First-principles data

r2SCAN run on amorphous InGaZnO4 (cooled at 270 K/ps), O atom (bonded to 1 In and 2 Ga; 2.61 Å from the defect) at an O vacancy holding one H (charge -1; as H on metal; the missing O was bonded to 2 In and 2 Zn; nearest metals Zn at 1.7 Å, Zn at 1.9 Å, In at 2.7 Å, In at 2.7 Å and Ga at 3.2 Å) (remark: not checked against measurements; a learned potential made the glass; metals trap two of the electrons, and in HSE06 such forms are almost never as stable as charge +1; includes a lasting rearrangement of the glass; without the cell's charged background, about 0.2 eV higher per unit of positive charge; with the core hole its sign may differ) finished: initial-state O 1s binding-energy shift (relative to its element's mean in the defect-free film) = 0.01 eV, initial-state O 1s binding-energy shift (relative to the same atom without the defect) = -0.02 eV